Calculated properties

[r²SCAN] C at the (221)[1-10] Σ9 STGB of fcc Ir, interstitial solute, areal density 4.51 nm⁻²: shortest C–Ir interatomic distance = 2.04 angstrom, Bader charge q_B of the C impurity = -0.53 e, grain boundary expansion relative to the clean boundary, measured along the boundary normal = 0.17 angstrom